Computed values

- fragmentation of gaseous PdH⁺ to Pd⁺ and neutral H: ωB97M-V//ωB97X-D3(BJ) (remark: not checked against measurements; includes a large, rough spin-orbit shift) energy of dissociation at 0 K 1.88 eV
- gas-phase dissociation InMe2(SMe)⁺ → InMe(SMe)⁺ + CH3: ωB97M-V//ωB97X-D3(BJ) (remark: not checked against measurements) energy of dissociation at 0 K 0.99 eV
- loss of a neutral I atom from gaseous ICl⁺ to give Cl⁺: ωB97M-V//ωB97X-D3(BJ) (remark: not checked against measurements) energy of dissociation at 0 K 5.08 eV
- gas-phase fragmentation of the CF₂CFCF₂⁻ anion to F⁻ and neutral CF₂CFCF, parent molecule: pentafluoroallyl radical: ωB97M-V//ωB97X-D3(BJ) (remark: not checked against measurements) energy of dissociation at 0 K 2.42 eV
- gas-phase dissociation Hf(NMe2)3⁺ → Hf(NMe2)2⁺ + NMe2: ωB97M-V//ωB97X-D3(BJ) (remark: not checked against measurements) energy of dissociation at 0 K 4.27 eV
- gas-phase dissociation C5F12⁺ → n-C3F7⁺ + C2F5, parent molecule: perfluoropentane: ωB97M-V//ωB97X-D3(BJ) (remark: not checked against measurements) energy of dissociation at 0 K 0.93 eV
- the gas-phase dissociation WOCl4(C2H4)⁻ → WOCl4⁻ + C2H4: ωB97M-V//ωB97X-D3(BJ) (remark: not checked against measurements) energy of dissociation at 0 K 0.18 eV
- reaction GaF₂I⁺(g) → GaF₂⁺(g) + I(g): ωB97M-V//ωB97X-D3(BJ) (remark: not checked against measurements) energy of dissociation at 0 K 1.79 eV
- gas-phase dissociation BMe3(NCMe)⁻ → BMe2(NCMe) + CH3⁻, NCMe: acetonitrile: ωB97M-V//ωB97X-D3(BJ) (remark: not checked against measurements) energy of dissociation at 0 K 2.85 eV
- the gas-phase dissociation GaF2(NH2)⁻ → GaF2 + NH2⁻: ωB97M-V//ωB97X-D3(BJ) (remark: not checked against measurements) energy of dissociation at 0 K 3.98 eV
- breakup of free IrH(PF₃)₂⁺ into the PF₃⁺ fragment ion and its neutral partner IrH(PF₃): ωB97M-V//ωB97X-D3(BJ) (remark: not checked against measurements) energy of dissociation at 0 K 5.50 eV
- reaction CoH(CO)⁺(g) → Co(CO)⁺(g) + H(g): ωB97M-V//ωB97X-D3(BJ) (remark: not checked against measurements; a ground state's spin is unsure) energy of dissociation at 0 K 1.55 eV
- gas-phase reaction SnCl(OH)₂⁻ → Sn(OH)₂⁻ + Cl: ωB97M-V//ωB97X-D3(BJ) (remark: not checked against measurements) energy of dissociation at 0 K 4.76 eV
- breakup of free AsO(OH)₂⁺ into the OH⁺ fragment ion and its neutral partner AsO(OH): ωB97M-V//ωB97X-D3(BJ) (remark: not checked against measurements) energy of dissociation at 0 K 5.39 eV
- BCl₃(OH₂)⁺ → BCl₃⁺ + H₂O (gas phase): ωB97M-V//ωB97X-D3(BJ) (remark: not checked against measurements) energy of dissociation at 0 K 1.43 eV
- reaction BClBr₂⁺(g) → BClBr⁺(g) + Br(g): ωB97M-V//ωB97X-D3(BJ) (remark: not checked against measurements) energy of dissociation at 0 K 0.93 eV